Relaxed structures from a DFT study of gaseous V(O)Et3; name: triethyloxovanadium

They can include metastable forms and fragments. An ion may have rearranged or come apart. Learned potentials proposed many of the starting structures.

The neutral form of V(O)Et3 (6 C, 15 H, 1 O and 1 V atoms, singlet), relaxed in ωB97X-D3(BJ):
23
pbc="F F F"
V 0.883 0.293 0.111
O 2.396 0.427 0.442
C 0.931 -2.274 1.713
C 0.118 -1.019 1.413
H 1.112 -2.862 0.799
H 0.42 -2.937 2.432
H 1.914 -2.011 2.132
H -0.035 -0.398 2.318
H -0.887 -1.254 1.008
C -0.687 -0.338 -2.294
C 0.745 -0.426 -1.76
H -1.413 -0.821 -1.618
H -0.79 -0.833 -3.275
H -1.009 0.708 -2.428
H 1.082 -1.476 -1.655
H 1.472 0.08 -2.416
C -1.462 1.965 0.573
C 0.034 2.104 0.275
H -1.963 1.263 -0.116
H -1.638 1.599 1.597
H -1.99 2.93 0.478
H 0.555 2.745 1.002
H 0.214 2.535 -0.731

The cation of V(O)Et3 (6 C, 15 H, 1 O and 1 V atoms, charge +1, doublet), relaxed in ωB97X-D3(BJ):
23
pbc="F F F"
V 0.479 -0.091 0.895
O 1.347 0.385 2.076
C 0.739 -2.411 0.922
C -0.492 -1.744 1.47
H 0.568 -3.097 0.081
H 1.376 -2.879 1.684
H 1.486 -1.659 0.448
H -0.62 -1.819 2.557
H -1.427 -1.971 0.939
C 0.158 -0.206 -1.789
C 0.664 1.138 -1.235
H -0.454 -0.82 -1.093
H 0.983 -0.837 -2.15
H -0.52 -0.015 -2.632
H 1.497 1.029 -0.482
H 1.232 1.634 -2.035
C -1.169 1.579 0.521
C -0.445 2.081 -0.735
H -0.56 1.685 1.449
H -2.056 2.18 0.763
H -1.593 0.553 0.423
H -0.017 3.072 -0.528
H -1.176 2.212 -1.549

The anion of V(O)Et3 (6 C, 15 H, 1 O and 1 V atoms, charge -1, doublet), relaxed in ωB97X-D3(BJ):
23
pbc="F F F"
V 1.156 0.494 0.123
O 2.652 0.492 0.693
C 0.652 -2.249 1.373
C 0.119 -0.815 1.371
H 0.681 -2.664 0.35
H 0.056 -2.954 1.991
H 1.689 -2.277 1.751
H 0.086 -0.411 2.402
H -0.924 -0.791 0.994
C -0.574 -0.873 -2.052
C 0.864 -0.424 -1.76
H -0.899 -1.652 -1.342
H -0.721 -1.285 -3.073
H -1.29 -0.037 -1.945
H 1.56 -1.28 -1.849
H 1.192 0.309 -2.53
C -1.46 2.14 0.606
C 0.043 2.281 0.337
H -1.955 1.515 -0.16
H -1.642 1.64 1.573
H -2.008 3.105 0.631
H 0.516 2.896 1.127
H 0.206 2.842 -0.611

The neutral form of V(O)Et2 (4 C, 10 H, 1 O and 1 V atoms, doublet), relaxed in ωB97X-D3(BJ):
16
pbc="F F F"
V -0.702 0.401 0.059
O -2.059 1.176 0.177
C -0.916 -1.938 0.002
C -0.385 -1.229 1.235
H -1.054 -1.237 -0.906
H -0.247 -2.694 -0.436
H -1.92 -2.365 0.131
H 0.666 -1.468 1.461
H -1.012 -1.357 2.126
C 1.204 1.771 -0.025
C 0.699 1.052 -1.264
H 0.653 1.462 0.942
H 2.242 1.547 0.263
H 1.055 2.859 -0.049
H 1.398 0.294 -1.648
H 0.376 1.726 -2.067

The cation of V(O)Et2 (4 C, 10 H, 1 O and 1 V atoms, charge +1, singlet), relaxed in ωB97X-D3(BJ):
16
pbc="F F F"
V 0.552 0.108 0.38
O 1.346 0.133 1.686
C -0.045 -2.063 -0.217
C 1.173 -1.385 -0.753
H -0.648 -1.375 0.511
H -0.821 -2.307 -0.956
H 0.165 -2.918 0.44
H 2.142 -1.811 -0.468
H 1.126 -1.073 -1.81
C -1.21 1.632 0.424
C 0.119 1.953 -0.175
H -2.057 1.614 -0.276
H -1.45 2.206 1.328
H -1.253 0.541 0.843
H 0.152 2.01 -1.276
H 0.708 2.735 0.319

The anion of V(O)Et2 (4 C, 10 H, 1 O and 1 V atoms, charge -1, triplet), relaxed in ωB97X-D3(BJ):
16
pbc="F F F"
V -1.181 -0.029 -0.296
O -2.65 0.456 -0.776
C 0.419 -1.833 1.637
C -0.884 -1.861 0.819
H 1.301 -1.662 0.992
H 0.42 -1.008 2.374
H 0.623 -2.765 2.209
H -1.746 -2.036 1.495
H -0.865 -2.734 0.133
C 0.437 2.381 -1.561
C 0.6 1.113 -0.711
H 0.005 2.146 -2.55
H -0.264 3.09 -1.087
H 1.383 2.935 -1.745
H 1.069 1.376 0.264
H 1.333 0.43 -1.197
